1. wurtzite GaN alloyed with B at 4.17% of the cation sites, (0001) film, equibiaxial strain -2%, one SQS realization (Ga46B2N48), single polarization domain: DFT (r2SCAN) (remark: not checked against measurements) elastic stiffness constant C11 408 GPa, elastic stiffness constant C12 166 GPa, elastic stiffness constant C13 106 GPa, elastic stiffness constant C33 451 GPa, elastic stiffness constant C44 98 GPa
2. CH3C(CH2)OH* on Ni/Si-terminated NiSi(111): rev-vdW-DF2 closest C(ads)–Si(surf) contact 1.93 Å, closest O(ads)–Si(surf) contact 1.94 Å, longest C-C bond length in the adsorbate 1.53 Å, C–O bond distance in the adsorbate 1.53 Å
3. aqueous Si-O scission with F⁻ as the etching species (Si(OSiH3)2(OH)-OH cluster for SiO2), 3 additional explicit water molecules, 1 M etchant, associative mechanism: PBE0-D3(BJ)/SMD//B3LYP-D4 (remark: this method missed its lab check) Gibbs free energy of the reactant complex relative to the separated reactants at 25 °C 13.7 kJ mol⁻¹, G_rel of the 1st TS (forming Si–F bond, 25 °C, zero at separated reactants) 44.2 kJ mol⁻¹, Gibbs energy of the addition intermediate at 25 °C measured from the isolated reactants 31.2 kJ mol⁻¹, ΔG_TS2 (Si-O breaking + 2 H transfers, T = 25 °C, relative to the free reactants) 88.0 kJ mol⁻¹, ΔG_PC relative to isolated reactants (T = 25 °C) 22.8 kJ mol⁻¹
4. amorphous Al2O3 surface with an OH density of 7.2 nm⁻², reaction MoCl5 → MoCl4* + Cl* at a full inhibitor layer of benzotriazole (bound by benzotriazole + OH* → C6H4N3* + H2O; 3.6 per nm²), less one molecule per cell,, lateral cell area 1.11 nm², under 10 Pa of gas: transition-state theory on HSE06-D3(BJ)//r²SCAN+rVV10 (remark: not checked against measurements; a product has no bond to the surface, and might desorb; an unconfirmed saddle; one patch of a glass that a learned potential made; other bonds change too; the product can fall back, so it assumes a further step that takes 1 s; the slab has a lower form; with estimated vibrations) lg(r_net / s⁻¹) per site, competing pathways excluded, T = 250 °C 3.6, lg(r_net / s⁻¹) per site, competing pathways excluded, T = 400 °C 1.9, lg(r_net / s⁻¹) per site, competing pathways excluded, T = 550 °C -0.9
5. Langmuir–Hinshelwood step NH* + O* → OH* + N* on Si-terminated Mo5Si3(110): rev-vdW-DF2 transition-state N–H bond length for the bond being broken 1.34 Å, TS H···O distance (bond formation) 1.21 Å, magnitude of the imaginary vibrational wavenumber at the saddle point, slab kept rigid 1326 1/cm, net charge on the adsorbate at the saddle point (Bader partitioning) -2.41 e, ZPE correction to E_a,fwd -0.15 eV
6. H-covered Si(111) at 11.7 H atoms/nm², starting from the clean (2×2) reconstruction with adatoms and rest atoms, removal of one surface atom as SiH4(g), periodic surface cell, 1.53 nm² in area: RPBE//r²SCAN+rVV10 (remark: not checked against measurements; a rebuilt layer, which a real surface needn't reach; an upper bound) removal energy of the most easily removed site found, with surface species providing any ligands 2.07 eV
7. single fluorine solute atom on a substitutional site 5.2 Å below the (111) surface of molybdenum, F displaced from the lattice site after relaxation: BEEF-vdW on rescaled rev-vdW-DF2 geometries (remark: the same calculation in rev-vdW-DF2 missed its lab check on pure metals) substitution energy of F for Mo (F referenced to gas-phase HF minus ½ H2, Mo to solid Mo) 3.92 eV
8. the aqueous cleavage of the Si-Si bond of Si(OH)3-SiH2CH3 (a cluster model of carbon-doped silicon) by OH⁻, 3 further explicit waters, etchant at 1 mol/L, associative path: ωB97M-V/SMD//B3LYP-D4 (remark: this method missed its lab check; B3LYP-D4 and ωB97M-V disagree, so the saddle may be misplaced) gas-phase electronic energy component of the Gibbs free energy of activation at 25 °C 23.2 kJ mol⁻¹, solvation contribution to the Gibbs free energy of activation (implicit solvent, 25 °C) 23.3 kJ mol⁻¹, zero-point correction to the Gibbs free energy barrier at 25 °C -1.2 kJ mol⁻¹, ΔH‡_thermal (25 °C, excl. ZPE) -1.0 kJ mol⁻¹, entropic barrier −TΔS‡ at 25 °C 2.8 kJ mol⁻¹
9. α-cristobalite SiO2(101) surface with a single-silanol density of 4.9 nm⁻², reaction O-H* + MoO2Cl2 → O-MoO2Cl* + HCl at a full inhibitor layer of (dimethylamino)trimethylsilane (bound by SiMe3(NMe2) + H* → SiC3H9* + C2H7N; 2.5 per nm²), lateral cell area 1.63 nm², under 10 Pa of gas: transition-state theory on optB88-vdW//r²SCAN+rVV10 (remark: not checked against measurements; with estimated vibrations) Arrhenius activation energy of the reaction from the adsorbed state at 400 °C 0.91 eV, log10[k(400 °C)/s⁻¹] for the adsorbed precursor state reacting 3.8, log k_b (base 10, backward reaction, s⁻¹) at 400 °C 9.0, log10 of the reaction probability per surface collision at 400 °C -10.1
10. pair of neutral Ca and Os atoms in vacuum, lowest electronic state found, head-on collision, vs. center-of-mass energy: scalar-relativistic LDA (remark: not checked against measurements; lacks spin-orbit coupling, which matters here) classical turning point at 1 eV 1.670 Å, classical turning point at 3 eV 1.599 Å, classical turning point at 10 eV 1.462 Å, classical turning point at 30 eV 1.287 Å, classical turning point at 100 eV 1.055 Å
11. migration of the cyclic ligand from Ir(cyclo[C(CHCH3)CHCHCHCH])* onto the Al/Ir-terminated IrAl(110) surface, leaving a bare Ir adatom: harmonic transition-state theory on r²SCAN+rVV10//rev-vdW-DF2 (remark: the same calculation in rev-vdW-DF2 missed its lab check on barriers; a much lower path may exist) decadic logarithm of the forward rate coefficient in s⁻¹ at 200 °C -3.3, decadic logarithm of the forward rate coefficient in s⁻¹ at 300 °C -0.4, decadic logarithm of the forward rate coefficient in s⁻¹ at 400 °C 1.7, log10(k_rev/s⁻¹) at 300 °C, per site at unit coverages 6.7
12. interstitial H in a stack of amorphous Al2O3 sandwiched between TiN(001) electrodes, interface 1, 7.4 Å from the electrode's outer plane, in the amorphous Al2O3 film, 8.6×10¹³ /cm²: LAK (remark: one site in one model) charge state of the defect when the electrode sets the Fermi level -1 e, electron transfer to the electrode from the defect (QTAIM/Bader), number of electrons -0.68, Bader partial charge of H -0.80 e
13. AlN(10-10), with one NH2 on each top Al and one H on each top N, band of the scissor of NH2 bonded to Al (6 modes per cell) at the reacting site before the step N-H* + MoO2Cl2 → N-MoO2Cl* + HCl, 0.9 nm² cell: DFT-PBEsol (remark: not checked against measurements) surface-normal component of the infrared intensity per cell 97 km/mol
14. amorphous InGaZnO4 cooled from the melt at 270 K/ps, Ga atom (bonded to 4 O at 1.83 to 1.86 Å), quenched, defect-free, sample ID 3: LAK on r²SCAN geometries (remark: such values missed their lab check; a learned potential made the glass) ⁷¹Ga C_Q 9.5 MHz
15. gas-phase reaction La(OEt)3 → LaH(OEt)2 + MeCHO: PBE0-D3(BJ) (remark: not checked against measurements) ΔH(298 K) of reaction 247.8 kJ mol⁻¹, ΔrS(298 K, 1 bar) 164 J/(mol K)
16. H-covered InP(001)-2×2, reaction Zn(CH3)2(g) + H* → ZnCH3* + CH4(g) (exchange with a surface group; the molecule's C atom bonds to the surface group's H atom, and the rest of the molecule stays on the surface) at a surface P atom, one H on each dimer, 1.39 nm² cell: HSE06-D3(BJ)//r²SCAN+rVV10 (remark: not checked against measurements) pre-reaction adsorption energy, negative when bound -0.71 eV, energy of the separated products relative to the separated reactants -1.26 eV, reaction energy ΔE, separated reactants → adsorbed products (before desorption) -1.52 eV, energy needed to release the adsorbed product into the gas phase 0.26 eV
17. gas-phase dissociative electron attachment e⁻ + NtBu → (CH3)2CN + CH3⁻, parent molecule: tert-butylnitrene: B2GP-PLYP-D3(BJ)//ωB97X-D3(BJ) (remark: not checked against measurements) E_th (thermochemical, 0 K) 0.74 eV
18. OsOCl2⁺ formation from gaseous OsOCl3⁺ by neutral loss of Cl: ωB97M-V//ωB97X-D3(BJ) (remark: not checked against measurements) dissociation energy (T = 0 K) 2.31 eV
19. the gas-phase reaction CH3C(NH)NH2 → CH2C(NH)NH2 + H: optB88-vdW//PBE0-D3(BJ) (remark: not checked against measurements) enthalpy change for the reaction at 298 K 388.5 kJ mol⁻¹
20. the aqueous oxidation of the Si-H bond of SiHF2-H by H2O2, 3 further explicit waters, etchant at 1 mol/L, multistep oxidation: r²SCAN-D4/SMD//B3LYP-D4 (remark: this method missed its lab check) Gibbs free energy barrier at 25 °C (largest rise from the reactants or any preceding minimum) 35.6 kJ mol⁻¹, per-bond log10 TST rate (rate in s⁻¹) for 1 M etchant at T = 25 °C 6.6
21. reaction CH2FBr(g) + e⁻ → CHFBr⁺(g) + H(g) + 2e⁻: CCSD(T)//ωB97X-D3(BJ) E_th (thermochemical, 0 K) 12.53 eV
22. gaseous NiF2, name: nickel difluoride: CCSD(T)//ωB97X-D3(BJ) (remark: not checked against measurements) vertical IP 12.51 eV, AIE 12.28 eV, vertical electron affinity 2.17 eV, adiabatic electron affinity EA_ad 2.22 eV, anion vertical electron detachment energy (VEDE) 2.57 eV
23. fluorinated wurtzite ZnO(10-10) with 11.9 F/nm², reaction Zn* + CO(g) → Zn(CO)* at a top Zn atom (originally bonded to 4 F and 1 O), periodic surface cell, 1.34 nm² in area: ωB97M-V//r²SCAN+rVV10 (remark: not checked against measurements; the surface is metastable, as it has a lower form) energy change on ligand uptake -0.25 eV
24. Ca2MgPd2 (space group Immm), r2SCAN structure, axes a < b < c: r²SCAN + spin-orbit coupling Sharvin conductance per unit area through the (001) plane 0.425 ×10¹⁵ S/m², Sharvin conductance per unit area through the (100) plane 0.528 ×10¹⁵ S/m², Sharvin conductance per unit area through the (010) plane 0.525 ×10¹⁵ S/m², Sharvin conductance per unit area through the (110) plane 0.548 ×10¹⁵ S/m², Sharvin conductance per unit area through the (101) plane 0.542 ×10¹⁵ S/m², Sharvin conductance per unit area through the (011) plane 0.516 ×10¹⁵ S/m²